La₃Mg₂Sb₆ (C2/m) by r²SCAN+rVV10 → distance between the nearest magnesium and antimony atoms 2.79 Å, Sb–Sb nearest-neighbor distance 3.11 Å, distance between the nearest lanthanum and antimony atoms 3.29 Å